Calculations on HgMnV2O6 (I4/mmm) with PBEsol, on the structure from r2SCAN+U yield an electronic part of the relative permittivity from the PBEsol functional of 3.72.
With PBEsol, on the structure from r2SCAN+rVV10, we obtain for Mg2ScAlSe5 (P3m1, #156) an electronic part of the relative permittivity from the PBEsol functional of 7.1.